Formula & Case & Functional & Result \\
\hline
(La,Y):ZrO$_2$, tetragonal P42/nmc, 3.12% La plus 3.12% Y cation-site substitution with compensating vacancies on 1.56% of O sites & fully relaxed, single Zr$_{30}$LaYO$_{63}$ SQS & r2SCAN+rVV10 & mean BEC of La 4.24 e; mean BEC of Zr 5.42 e; mean BEC of Y 4.02 e; mean BEC of O -2.71 e \\
lanthanum and titanium co-doped monoclinic ZrO$_2$ (P21/c) on 12.5% and 6.25% of cation sites respectively, with 3.12% of O sites vacant for charge compensation & fully relaxed, single Zr$_{26}$La$_4$Ti$_2$O$_{62}$ SQS & r2SCAN+rVV10 & mean BEC of La 4.33 e; mean BEC of Zr 5.29 e; mean BEC of Ti 5.11 e; mean BEC of O -2.66 e \\
La,F-codoped monoclinic Hf$_{0.5}$Zr$_{0.5}$O$_2$ (P21/c) with La on 3.12% of cation sites and F on 1.56% of anion sites & fully relaxed, single Zr$_{16}$Hf$_{15}$LaO$_{63}$F SQS & r2SCAN+rVV10 & mean BEC of La 4.31 e; mean BEC of Hf 5.18 e; mean BEC of Zr 5.25 e; mean BEC of O -2.61 e; mean BEC of F -1.55 e \\
monoclinic P21/c Hf$_{0.75}$Zr$_{0.25}$O$_2$ with 12.5% cation-site La doping and 3.12% of O sites vacant for charge compensation & fully relaxed, single Hf$_{21}$Zr$_7$La$_4$O$_{62}$ SQS & r2SCAN+rVV10 & mean BEC of La 4.27 e; mean BEC of Hf 5.12 e; mean BEC of Zr 5.15 e; mean BEC of O -2.59 e \\